Calculated properties

H-covered 4H-SiC(0001), reaction AlCH3(g) + H* → AlH(CH3)* (insertion in a surface bond) at a surface Si atom, 0.98 nm² cell
functional: r2SCAN+rVV10
Al-Si distance at the transition state (a bond that the reaction forms): 2.68 Å
Al-H distance at the transition state (a bond that the reaction forms): 1.89 Å
Si-H distance at the transition state (a bond that the reaction breaks): 1.60 Å
lower bound on the transition state's imaginary frequency: 94 cm-1